## LiTiTe2 (P-3m1), in the unit cell of LiScTe2
GAM results
lowest optical phonon frequency at Γ (imaginary shown as negative): 75.60 cm-1